DFT results

crystal & space group & system & method & remark & result \\
\hline
ordered Sr$_{0.5}$Ca$_{0.5}$PbTe$_2$ & Imma, #74 & ordered, space group Imma, 46% unlike pairs & DFT-r2SCAN & - & volume per atom 35 A^3/atom \\
C$_7$H$_5$As & Pc, #7 & - & HSE06+D3 & doubtful: two programs disagree under rVV10 & unit cell dimension a 4.081 Å \\
intermetallic Nb$_4$W$_5$ & I4/mmm, #139 & under uniaxial strain of +1.2% in the [110] direction & DFT-PBEsol & - & calculated VBM–CBM gap 0.0 eV \\
NiAg2CuIn2 & P3m1 & -3% biaxial strain in the (0001) plane & MACE-MPA-0 (machine-learned potential) & - & volume per atom 17 A^3/atom \\
C$_6$H$_{18}$Cl$_4$P$_2$Si & P2$_1$/c, #14 & external pressure of 2 GPa & rVV10 & doubtful & CBM effective mass 2.52 m₀ \\
scandium titanium oxide (Sc$_2$Ti$_2$O$_7$) & Fd$\bar{3}$m, #227 & external pressure of 4 GPa & DFT-HSE06 & - & calculated smallest direct gap 4.053 eV \\
CSi$_5$ & C222, #21 & - & GFN1-xTB (tight binding) & - & volume per atom 18 A^3/atom \\
TiAl2 & I41/amd & at 10 GPa & DFT-PBEsol & - & density of states within about 0.4 eV of the Fermi energy 0.415 states/eV per atom \\